Calculated properties

formula; symmetry; theory; remark; intrinsic Seebeck coefficient at 300 K [μV K⁻¹]; intrinsic Seebeck coefficient at 600 K [μV K⁻¹]; intrinsic Seebeck coefficient at 900 K [μV K⁻¹]
CdSnSbP; I212121; r2SCAN with spin–orbit coupling; The undoped crystal's own electrons and holes change the coefficient by 10 μV/K or more up to 10¹⁸ per cm³ at 300 K, up to 10¹⁹ at 600 K and up to 10²⁰ at 900 K, and the second set's often at heavier doping and lower temperature too. Those values, of which some even have their sign reversed, hang on the gap, and on giving electrons and holes the same relaxation time. r2SCAN usually makes a gap too narrow. HSE06 gives these bands a gap of 0.28 eV; -75; -65; -72